DFT results

| formula | space group | case | method | result |
|---|---|---|---|---|
| Mg-Ag-In compound Mg2Ag3In3 | P-6m2 | biaxial ε_∥ = +2.4%, (0001) plane | LDA | cell volume per atom 20 Å³ per atom |
| monoclinic HfO2 | P21/c | - | PBE | lowest ω_opt(Γ) (< 0 if imaginary) 107.2 cm^-1 |